{"compound": "TaNi3Ge2", "space_group": "P63/mmc", "method": "PET-OMat-S (machine-learned potential)", "bulk modulus [GPa]": 184}
{"compound": "ordered Hf0.5Ti0.5PtCuIn", "space_group": "No. 82", "method": "BEEF-vdW", "density of states within about 0.4 eV of the Fermi energy [states/eV per atom]": 0.516}